First-principles data

We ran r²SCAN+rVV10 on an As atom (bonded to 3 H, and to Si of the surface) of intact adsorbed AsH3 on p(2×2) asymmetric-dimer reconstruction of clean Si(100) (coverage 0.85 per nm²) (remark: at best metastable, as a reacted form is lower) and found that its shortest bond length As-H is 1.50 Å, its longest bond length As-H is 1.51 Å, its bond length As-Si (to the surface) is 2.42 Å and its height above the adsorbate-free surface's top heavy atom is 1.6 Å.

When an As atom (bonded to 3 H, and to Zn of the surface) of intact adsorbed AsH3 on bare amorphous InGaZnO4 substrate (coverage 0.86 per nm²) is calculated with r²SCAN+rVV10 (remark: one small patch, and a learned potential made the glass), the shortest bond length As-H is 1.49 Å, the longest bond length As-H is 1.50 Å, the bond length As-Zn (to the surface) is 2.49 Å and the height above the adsorbate-free surface's top heavy atom is 0.8 Å.